LDA gives polar orthorhombic (Pca21) Hf$_{0.5}$Zr$_{0.5}$O$_2$ with Ti on 6.25% of the cation sites ((001) epitaxial film, +1% biaxial strain, alloy modeled by one Hf$_{15}$Zr$_{15}$Ti$_2$O$_{64}$ SQS, polarization reversal of 32 formula units along the lowest path found without constraints) (remark: not checked against measurements; the path passes a structure below both polar states) a ferroelectric switching barrier of 36.3 meV per formula unit.
r2SCAN predicts that strontium-doped HfO$_2$ in the polar Pca2_1 phase, Sr on 3.12% of cation sites with compensating V_O on 1.56% of O sites (biaxially strained (-2%) (001) film, single Hf$_{31}$SrO$_{63}$ SQS, coherent polarization reversal through the tetragonal structure) (remark: not checked against measurements; the tetragonal structure is distorted) has a ferroelectric switching barrier of 87.2 meV per formula unit, an E$_{reversed}$ − E$_{initial}$ (dopants fixed in place) of 36.1 meV per formula unit and a P$_s$ along c (ΔP/2) of 53.5 μC/cm2.
HSE06 on r2SCAN+rVV10 geometries gives polar orthorhombic (Pca21) HfO2 with Al on 6.25% of the cation sites and Ta on 6.25% of the cation sites (stress-free, one quasi-random Hf28Al2Ta2O64 cell, uniform polarization reversal with the polar and spacer layers swapping roles) (remark: not checked against measurements; may be too low, as this method's own top may lie elsewhere) a ferroelectric switching barrier of 15.1 meV per formula unit.
r2SCAN predicts that Pca2_1 Hf$_{0.5}$Zr$_{0.5}$O$_2$:Ge with 3.12% Ge on the cation sublattice and 1.56% uncompensated O vacancies on the O sublattice (stress-free, single Zr$_{16}$Hf$_{15}$GeO$_{63}$ special quasirandom structure, collective polarization reversal through the Pbcm intermediate with oxygen crossing the cation planes) (remark: not checked against measurements) has a ferroelectric switching barrier of 156.0 meV per formula unit, an E$_{reversed}$ − E$_{initial}$ (dopants fixed in place) of 1.3 meV per formula unit and a P$_s$ along c (ΔP/2) of 70.5 μC/cm2.